With BEEF-vdW, we obtain for As3 Ba4 P1 Ru4 [I4mm] a mean density of states in a window of roughly ±0.4 eV centred on E<sub>F</sub> of 0.644 states/eV per atom.
With rVV10, we obtain for substitutional Cu on the Zr site (CuZr) in 1T-zirconium ditelluride [P-3m1] (1 of 9 replaced) a substitutional energy of 3.57 eV.
With DFT-HSE06, we obtain for D022 vanadium trialuminide a mean density of states in a window of roughly ±0.4 eV centred on E<sub>F</sub> of 0.197 states/eV per atom.
With DFT-PBEsol, we obtain for Ba1 Ca1 O6 Sc1 Ta1 [F-43m] a cell volume per atom of 13.3 Å^3/atom.
Calculations on the (001) facet of Ge1 O6 Si2 [C2/c] (9.0-Å-thick slab) with HISS yield a calculated minimum direct energy gap of 5.138 eV.
With DFT-HSE06, we obtain for the (100) facet of Cu2 Nb1 [I4/mmm] (5.4-Å-thick slab) a mean density of states in a window of roughly ±0.2 eV centred on E<sub>F</sub> of 0.821 states/eV per atom.
Calculations on ordered GaTe<sub>0.5</sub>Se<sub>0.5</sub> [Pnma] with r2SCAN+rVV10 (remark: doubtful: the cells may be in different spin or electronic states, so their differences needn't come from the stated change) yield a m<sub>e</sub>* of 0.22 m_0.
Calculations on the (10-10) facet of Ni1 Si1 Ta1 [P-62m] (21.2-Å-thick slab) with HISS yield a mean density of states in a window of roughly ±0.2 eV centred on E<sub>F</sub> of 0.372 states/eV per atom.
With DFT-HSE06, we obtain for the (110) facet of Au8 Pd1 [I4/mmm] (6.1-Å-thick slab) (remark: doubtful) a mean density of states in a window of roughly ±0.2 eV centred on E<sub>F</sub> of 0.272 states/eV per atom.
Calculations on the (001) facet of Fe4 Si2 Zr1 [P4<sub>2</sub>/mnm] (3.7-Å-thick slab) with DFT-HSE06 yield a calculated band gap of 0.00 eV.
With HSE03, we obtain for the (110) facet of Cu1 Rh1 Ti1 [I4mm] (6.7-Å-thick slab) a mean density of states in a window of roughly ±0.2 eV centred on E<sub>F</sub> of 0.588 states/eV per atom.
Calculations on a neutral Pt-on-Al antisite defect (PtAl) (site 4 of 4) in Al4 Pt2 Ti1 W1 [Pmm2] (32-atom supercell) with HSE03 yield a mean density of states in a window of roughly ±0.4 eV centred on E<sub>F</sub> of 0.492 states/eV per atom.
Calculations on substitutional Mg on the Li site (MgLi) in Li1 O3 Ru1 [R-3c] (1 of 8 replaced) with WC (remark: doubtful: a missing or small moment may come from starting with too little spin, or none) yield a mean density of states in a window of roughly ±0.4 eV centred on E<sub>F</sub> of 0.614 states/eV per atom.
Calculations on the (100) surface of CaAuZn3 [I4mm] (8.1 Å film) with EV93 yield a mean density of states in a window of roughly ±0.2 eV centred on E<sub>F</sub> of 0.457 states/eV per atom.
Calculations on a neutral vacant Pt site (VPt) (13-fold site) in B2 Ba1 Pt8 Sr1 [P6/mmm] (36-site supercell, all Δμ = 0 relative to the elemental phases) with DFT-HSE06 (remark: doubtful: it includes the strain energy of another functional's geometry) yield a formation energy E<sub>f</sub> of 2.01 eV.
With DFT-HSE06, we obtain for a neutral Zr-on-Sc antisite defect (ZrSc) in Fe1 Sc1 Zr2 [P4mm] (32-atom supercell) a mean density of states in a window of roughly ±0.4 eV centred on E<sub>F</sub> of 0.585 states/eV per atom.
With DFT-PBEsol, we obtain for In substituting for Pt in Ca7CuPt2O12 [C2] (1 in 4) a net μ<sub>spin</sub> per cell of 1 Bohr magnetons and a maximum spin magnetic moment on a single atom of 0.505 Bohr magnetons.
With DFT-r2SCAN, we obtain for the (11-20) facet of P4 Sn3 [R-3m] (6.1-Å-thick slab) an E<sub>surf</sub> of 0.54 J m-2.
With EAM (force field), we obtain for Co4 Ta1 W1 [P-3m1] a cell volume per atom of 12.9 Å^3/atom.
Calculations on the (010) facet of Hf5 N2 Zr2 [C2/m] (4.4-Å-thick slab) with DFT-PBEsol yield an E<sub>surf</sub> of 1.71 J m-2.
Calculations on the (010) surface of Cd3Hg2Se2Te3 [Cm] (9.0 Å film) with DFT-PBEsol yield a conduction band minimum below the vacuum level of 4.28 eV.
Calculations on a neutral Mg self-interstitial (Mg<sub>i</sub>) in Mg3 S5 Se2 Zn4 [R3m] (42-atom supercell) with DFT-r2SCAN yield a calculated largest spacing between adjacent energy levels near the Fermi level of 1.461 eV and a calculated energy gap between occupied and unoccupied states of 1.461 eV.
With DFT-PBEsol, we obtain for a (110)-oriented film of Ag2 La3 Zn1 (thickness ≈ 11 Å, indexed as {110} in the underlying cubic cell) a cell length a of 5.283 Å, a b-axis lattice constant of 11.16 Å, a mean NN distance of 3.095 Å and a vertical distance between the top and bottom atoms of 8.097 Å.
Calculations on the (100) facet of Al1 Au2 Ba1 Ga1 [I-4m2] (8.9-Å-thick slab) with DFT-r2SCAN yield a mean NN distance of 2.751 Å, a film thickness measured between the outermost atomic centers of 6.627 Å and a minimum nearest-neighbour distance of 2.563 Å.